Simulation summary

A neutral Hf vacancy in HfO2 [Pca21] (24-atom cell, O-rich) was studied in MACE-MPA-0 (machine-learned potential), where its formation energy equals 4.83 eV.